Calculated properties

Calculations on orthorhombic MoRuRhIr in Pmmm, No. 47 with r2SCAN yield a closest Mo–Ru contact distance of 2.70 Å and a closest Rh–Ir contact distance of 2.70 Å.

With r2SCAN, we obtain for KLi2AsS4 in I-42m a closest As–S contact distance of 2.17 Å, a closest Li–S contact distance of 2.53 Å and a closest K–S contact distance of 3.14 Å.